rev-vdW-DF2//r2SCAN+rVV10 predicts that the removal of one surface atom as AuO(g) on initially bare Au(111), after adsorbing 27.5 O per nm² (0.87 nm² cell) (remark: not checked against measurements; a rebuilt layer, which a real surface needn't reach; an upper bound) has a removal energy (at the easiest site found, with any ligands taken from the surface) of 4.84 eV. PBEsol gives the band of the Hf-N stretch of N bonded to two C and Hf (mixed with the rock of CH3 bonded to N; symmetric N-C stretch of CH3 bonded to N; 2 modes per cell) at the reacting site after the step Si-H* + HfCp(NMe2)3 → Si-Hf(C5H5)(NMe2)2* + HNMe2 on Si(100)-(2×1), with one H on each dimer atom (1.2 nm² cell) (remark: not checked against measurements; the product may have lower forms; rough, from few k-points) an infrared intensity (per cell, summed over both in-plane directions) of 58 km/mol. PBE0-D3(BJ)/SMD//B3LYP-D4 predicts that the aqueous cleavage of the Si-N bond of Si(NH2)2(OH)-NHSiH3 (a cluster model of silicon nitride) by OH⁻ (4 further explicit waters, etchant at 1 mol/L, associative path) (remark: this method missed its lab check; ωB97M-V's Si-N barriers are far below those from measured etch rates) has a Gibbs energy barrier at 25 °C (largest rise from the reactants or any minimum reached first) of 60.9 kJ/mol and a log10 of the Eyring rate per bond in s⁻¹ (25 °C, 1 mol/L of etchant) of 2.1. r2SCAN predicts that brittle cleavage along a (100) sheet of Ag solutes occupying Cu lattice sites in Cu in Fm$\bar{3}$m, no. 225 (silver sheet concentration 3.92/nm², equivalent to 1 in every 4 primitive planar cells, neutral supercell, split at an interlayer distance of 1.79 Å) has a rigid separation energy (at a rigid opening of 2.2 Å) of 2.876 J/m² and a rigid separation energy (rigidly separated, far apart) of 3.188 J/m². DD-PBE0 on HSE06 geometries gives the Sc–N complex (Sc$_{Hf}$–N$_{O}$) in ZrHfO$_4$ in Pc, no. 7 (polar orthorhombic phase, Hf and Zr in alternate (001) planes, charge +1, spin 1/2, on the O site with 2 Hf and 1 Zr at a mean 2.11 Å, about C1 symmetry, nucleus: N with 1 O at 1.39 Å, 1 Sc at 2.08 Å and 1 Zr at 2.21 Å, part of the defect and with the most spin) an isotropic ¹⁴N hyperfine coupling a of 26.7 MHz, an axial ¹⁴N hyperfine coupling b (A∥ = a + 2b) of 39.3 MHz, a quadrupole coupling eQVzz/h of ¹⁴N of -7.23 MHz and a net spin on the atom (in its Voronoi cell) of 0.767 electrons. PW6B95-D3(BJ)//ωB97X-D3(BJ) predicts that the gas-phase reaction Hf(CH3O)(MeCp)2(CH3) + cyclo[CH2SiH2CH2SiH2] → Hf(CH2SiH2CH2SiH2OCH3)(MeCp)2(CH3) (second reactant: a molecular model of a carbosilane ring of two Si; surface modeled: a low-k organosilicate) (remark: not checked against measurements; part of the path wasn't followed, so the barrier may be higher) has a transition-state enthalpy at 298 K (relative to the separated reactants, singlet path) of 55.7 kJ/mol. DD-r2SCAN gives Li on Al's site in alpha-Al2O3 in R-3c (net spin 0 μB at charge 0 and 1 μB at charge -1) (remark: a lower electronic state was found; such values missed their lab check) a vertical emission energy if radiative (electron capture at charge 0) of 2.40 eV and a vertical photoionization energy (hole release from charge 0) of 7.75 eV. PBEsol ΔSCF on r2SCAN+rVV10 geometries gives an S atom (in SH; bonded to H, and to Sn of the surface; accepting 2 H bonds from O, donating an H bond to O) of the adsorbed product of the step OH* + H2S → SH* + H2O on SnO$_2$(110) (rutile), hydroxylated, with 4.7 terminal OH/nm² and 4.7 bridging OH/nm² (adsorbate coverage of 0.78 per nm²) (remark: not checked against measurements; the product may have lower forms) a core-level S 2p3/2 binding-energy shift (relative to S bonded to 2 H in gaseous H2S) of -2.88 eV. PBEsol predicts that orthorhombic antipolar Hf$_{0.5}$Zr$_{0.5}$O$_2$ (space group No. 61, Pbca) containing germanium on 3.12% and cerium on 3.12% of its cation sites (unstressed, disorder represented by a single Hf$_{15}$Zr$_{15}$GeCeO$_{64}$ quasirandom cell) (remark: not checked against measurements) has an energy relative to the polar Pca21 phase of 1.8 meV per formula unit. HSE06-D3(BJ)//r2SCAN+rVV10 predicts that the reaction C2H5* + H* → C2H6(g) (recombinative desorption) at two top atoms that face each other across a trough (Al-C2H5 and N-H) on (10$\bar{1}$0)-oriented AlN surface, otherwise free of adsorbates (in-plane supercell area of 1.23 nm²) (remark: its k-points omit Γ, so the gap may be too wide) has a calculated gap of the thin slab with its surface states (after the step, with any gaseous product gone) of 4.17 eV, a highest occupied level of the slab (after the step, with any gaseous product gone, relative to vacuum) of -6.33 eV and a lowest unoccupied level of the slab (after the step, with any gaseous product gone, relative to vacuum) of -2.16 eV. DD-RSH-CAM gives Cu incorporated on the Mo sublattice (Cu$_{Mo}$) in molybdenite (MoS$_2$) in P6$_3$/mmc, no. 194 (remark: this method missed its lab check on levels) a zero phonon line (hole capture at charge -2) of 1.00 eV, a relaxation energy (hole capture at charge -2) of 0.04 eV, an emission peak if radiative (hole capture at charge -2) of 0.97 eV and an emission width at 300 K (hole capture at charge -2) of 0.10 eV. optB88-vdW//rev-vdW-DF2 gives the reaction AlH2(dmap)* → AlH2* + dmap* on Al/Cu-terminated θ-CuAl2(101) (dmap: 1-dimethylamino-2-propoxide) (remark: the same calculation in rev-vdW-DF2 missed its lab check; a bond is so stretched that an adsorbate may be little more than its pieces; the barrier may be far too high, as the path may not begin at the reactant's lowest pose; DFT didn't follow the whole path) an activation barrier from the adsorbed reactant of 0.90 eV. r2SCAN predicts that an In atom (neighbours O at 2.05, 2.05, 2.12, 2.16 and 2.31 Å; nearest metal Zn at 2.89 Å; 2.26 Å from the defect) at an O vacancy (charge +2; the missing O was bonded to 3 In and 1 Zn; nearest metals In at 2.3 Å, Zn at 2.4 Å, In at 2.7 Å, In at 2.8 Å and In at 3.0 Å) in amorphous In-Zn-O with In:Zn = 2:1 (remark: not checked against measurements; a learned potential made the glass; includes a lasting rearrangement of the glass; without the cell's charged background, about 0.2 eV higher per unit of positive charge; with the core hole its sign may differ) has an initial-state In 1s binding-energy shift (relative to its element's mean in the defect-free film) of 0.39 eV and an initial-state In 1s binding-energy shift (relative to the same atom without the defect) of 0.66 eV. HSE06-D3//r2SCAN+rVV10 gives NF$_3$ on the bare InP(110) surface (coverage 0.68 per nm², reacted: split into N (on In and P), 2 × F (on P) and F (on In), 3 F-N bonds opened) (remark: the same calculation in r2SCAN+rVV10 missed its lab check; other products may be lower) a reactive adsorption energy from the gas (negative if exothermic) of -7.98 eV. rev-vdW-DF2 gives an ordered monolayer of the phosphonic acid C6H6F9O3P (R-PO(OH)2 → RPO3H* + ½ H2, R = 1H,1H,2H,2H-perfluorohexyl) on bare TiN(100) (3.2 molecules per nm², 2 per cell) (remark: not checked against measurements) a reaction energy per molecule (from the uncoated surface and the gas, negative if favourable) of -3.42 eV, a reaction energy per area (from the uncoated surface and the gas, negative if favourable) of -10.9 eV/nm² and a work function of the uncoated surface of 3.19 eV. PBE0-D3(BJ)//ωB97X-D3(BJ) predicts that the gas-phase dissociative electron attachment e⁻ + AlCl2(hmds) → AlCl2 + hmds⁻ (hmds: bis(trimethylsilyl)amido) (remark: not checked against measurements) has a thermochemical threshold energy at 0 K of 2.26 eV. r2SCAN ΔSCF gives an O atom (of a hydroxyl; neighbours In at 2.12 Å (which has 6 O), In at 2.14 Å (6 O); H at 0.978 Å; 0.98 Å from the defect) at interstitial H (charge +1; as a hydroxyl; nearest metals Zn at 2.3 Å, In at 2.5 Å, In at 2.6 Å, In at 2.8 Å and In at 2.9 Å) in amorphous In-Zn-O with In:Zn = 1:2 (remark: a learned potential made the glass; without the cell's charged background, about 0.2 eV higher per unit of positive charge) a core-level O 1s binding-energy shift (relative to its element's mean in the defect-free film) of 0.93 eV. PBEsol ΔSCF on r2SCAN+rVV10 geometries predicts that a C atom (in C4H10AlO; bonded to 3 H and C; one of 2 alike) of the adsorbed product of the step O-H* + AlMe2(OiPr) → O-AlMe(OiPr)* + CH4 on amorphous SiO$_2$ surface with OH at an areal density of 4.1 nm⁻² (adsorbate coverage of 0.69 per nm²) (remark: its lab check passed, but had no case like this; one small patch, and a learned potential made the glass; the surface is metastable, as it has a lower form; the product may have lower forms) has a core-level C 1s binding energy (from the vacuum level of the adsorbate-free surface, calibrated to one measured line) of 290.11 eV. r2SCAN gives an interstitial metal atom, Pt, in a-SiN:H with hydrogen concentration of 20 at.% (charge -1 e, most stable site in each amorphous cell, cell-averaged) (remark: the glass is a bond-switching model; charge or spin leaves the guest in some cells) a Bader charge of Pt of -0.87 e and a net spin moment of 1 μB. r2SCAN predicts that an In atom (bonded to 5 O at 2.01 to 2.33 Å) in amorphous phase of In-Ga-Zn-O with 10:1:1 cation stoichiometry (quenched sample no. 6, free of defects) (remark: such values missed their lab check, which had only other elements; a learned potential made the glass) has a quadrupole coupling C_Q of ¹¹⁵In of -440 MHz and a field-gradient asymmetry η of 0.70. optB86b-vdW on r2SCAN geometries predicts that Pt solute in IrSi in Pnma, no. 62 (chemical potentials bounded by the elemental phases or spontaneous vacancy formation, competing compounds not considered) (remark: the same calculation in r2SCAN missed its lab check; this route is in doubt) has an equilibrium activation energy of diffusion by Ir vacancies, from its most stable site (Ir-rich) of 4.42 eV, an equilibrium activation energy of diffusion by Si vacancies, from its most stable site (Ir-rich) of 4.32 eV, an equilibrium activation energy of diffusion by Ir vacancies, from its most stable site (Si-rich) of 3.12 eV and an equilibrium activation energy of diffusion by Si vacancies, from its most stable site (Si-rich) of 8.21 eV. binary-encounter-Bethe (BEB) theory on G0W0 levels//ωB97X-D3(BJ) gives gaseous Rh(NH2)2 (name: diamidorhodium) (remark: not checked against measurements) a peak total electron-impact ionization cross section of 13.4 Å² and an electron energy at the peak of the ionization cross section of 74 eV. LAK on r2SCAN geometries gives a Zn atom (bonded to 3 O; to 4 O without the defect; 1.83 Å from the defect) at an O vacancy (charge 0; the missing O was bonded to 1 In, 1 Ga and 1 Zn; nearest metals Ga at 1.6 Å, Zn at 1.8 Å, In at 2.5 Å, Zn at 3.2 Å and Ga at 3.3 Å) in amorphous phase of In-Ga-Zn-O with 1:2:1 cation stoichiometry (remark: such values missed their lab check; a learned potential made the glass; the sign means little, as η is near 1) a quadrupole coupling C_Q of ⁶⁷Zn of -16.1 MHz. PBEsol ΔSCF on r2SCAN+rVV10 geometries gives a Sn atom (bonded to 4 Cl, and to Ir of the surface) of intact adsorbed SnCl4 on Ir(111), with a quarter layer of O in fcc hollows (2×2) (coverage 0.98 per nm²) (remark: not checked against measurements; at best metastable, as a reacted form is lower) a core-level Sn 3d5/2 binding-energy shift (relative to Sn bonded to 4 Cl in gaseous SnCl4, after adding the adsorbate-free surface's work function) of -3.34 eV. r2SCAN molecular dynamics gives the recoil ejection of AlBr from the surface of Br/Al(110) at a coverage of 6.7 atoms/nm² (single trajectory, E$_{recoil}$ = 3.651 eV, whole-group kick of AlBr (shared ligands counted) outward along the normal, 7 Al-Al + 1 Al-Br + 1 Br-Al anchoring bonds, Al depth 2.24 Å below the highest atom, 0.90 nm² cell at 0 K) a force pulling the AlBr back (at 22.71 fs) of 2.26 eV/Å, a force pulling the AlBr back (at 46.06 fs) of 1.07 eV/Å, a force pulling the AlBr back (at 71.76 fs) of -0.20 eV/Å, a force pulling the AlBr back (at 102.48 fs) of 0.47 eV/Å, a force pulling the AlBr back (at 129.75 fs) of 0.47 eV/Å and a force pulling the AlBr back (at 160.92 fs) of 0.81 eV/Å. r2SCAN+rVV10 gives O$_3$ adsorption on GaN(0001) with Cl coverage of three quarters relative to the top Ga atoms (adsorbed without dissociation, 0.95/nm²) (remark: distant slab atoms move, so it may depend on the cell's size; the slab has an unscreened polarization field; at best metastable, as a reacted form is lower in r2SCAN+rVV10) a net Bader charge on the adsorbate of -0.22 e and a vacuum level shift on adsorption of 0.01 eV. r2SCAN gives tetragonal SnO$_2$ (P42/mnm) with 3.12% of the O atoms replaced by Se (1.7×10²¹ cm⁻³) (neutral dopant superlattice, lattice fixed at the undoped r2SCAN value, C$_s$ site, without SOC) (remark: the same calculation in HSE06 missed its lab check; another form is close in energy, and other methods may prefer it; other states lie between the host-like edges) a calculated change in the band gap on doping (between the host-like band edges) of 0.331 eV. transition-state theory on PBEsol predicts that a lone H ad-atom on Rh(110) (remark: the same calculation in r2SCAN+rVV10 missed its lab check on barriers; only a scale, as the barrier is under 3 kT) has a rate per path of hopping in the easiest direction (250 °C) of 1.2e+12 s⁻¹ and a rate per path of hopping in the easiest direction (400 °C) of 2.1e+12 s⁻¹. r2SCAN ΔSCF predicts that the H–P complex (H$_{i}$–P$_{Si}$) in zircon-type ZrSiO$_4$ (charge -2, atom: O with 1 P at 1.81 Å and 2 Zr at 2.05 Å, 1.8 Å from the defect) (remark: such values missed their lab check) has a core-level O 1s binding-energy shift (relative to the perfect crystal) of -1.65 eV, an initial-state part of the O 1s shift (relative to the perfect crystal) of -1.13 eV and a final-state (screening) part of the O 1s shift (relative to the perfect crystal) of -0.52 eV. ωB97M-V/SMD//B3LYP-D4 predicts that the first transition state in the aqueous cleavage of the Si-C bond of SiF3-CH2NH2 (a cluster model of a low-k film, as made or after a plasma) by OH⁻ (3 further explicit waters, etchant at 1 mol/L, associative path; at this point: Si-O forms and H transfer) has a Si-C Wiberg bond order (bond to the leaving group) of 0.82, an intrinsic atomic orbital charge on the central Si of 2.00 e, an intrinsic atomic orbital charge on the leaving C of -0.60 e and a Si-O Wiberg bond order (forming bond) of 0.06. PBEsol gives InAs in F$\bar{4}$3m, no. 216 (pulled along [111] under a steady isostatic pressure of 8 GPa, otherwise free to deform, stress and strain zeroed after pressurization) a true tensile stress (at 15% tensile strain) of 14.6 GPa, a true tensile stress (at 17.5% tensile strain) of 15.9 GPa, a true tensile stress (at 20% tensile strain) of 16.6 GPa, a true tensile stress (at 21.6% tensile strain) of 16.8 GPa, a true tensile stress (at 22.5% tensile strain) of 16.8 GPa and a true tensile stress (at 23.8% tensile strain) of 16.4 GPa. optB88-vdW//rev-vdW-DF2 predicts that CH$_3$ adsorbed on C-precovered (12.1 nm⁻²) Al-terminated Al$_3$Ti(110) (in-plane cell area 1.4 nm²) (remark: the same calculation in rev-vdW-DF2 missed its lab check on clean surfaces; the surface itself rearranges; the layer rearranges into a lower form than its reference; the search may have missed a lower arrangement of the layer; may include a further rebuilding of the surface) has an adsorption energy (negative if bound) of -2.48 eV and a change in adsorption energy from the clean surface (positive if weaker) of -0.53 eV.